Simulation summary

amorphous In-Ga oxide (In:Ga = 1:2), O atom (bonded to 1 In and 2 Ga at 1.85 to 2.08 Å), defect-free, quenched sample 5; HSE06 on r²SCAN geometries (remark: such values missed their lab check; a learned potential made the glass); electric quadrupole coupling constant C_Q of the O-17 nucleus 5.25 MHz